First-principles data

- monoclinic Ca2Co3La4Ni (Cm): PBEsol calculated bandgap 0.0 eV